DFT results

Q: What does r2SCAN give for trigonal Nb₄V₂Mo₃ (space group P-3m1)?
A: The resistivity from phonons at 300 K (in the basal plane) is 16.01 μΩ cm, the resistivity from phonons at 300 K (along c) is 18.67 μΩ cm, the electron-phonon coupling constant λ is 0.575 and the electrons' mean free path at 300 K is 4.697 nm.